Computed values

Formula; Space group; Functional; Length of lattice vector a [angstrom]; b [angstrom]; c-axis lattice parameter [angstrom]; Density [g cm⁻³]; Mean NN distance [angstrom]; Lattice angle β of the conventional cell [deg]
Cd3Zn3S4Se2; Cm; hybrid DFT (HSE06); 17.64; 4.041; 8.173; 4.801; 2.417; 103.4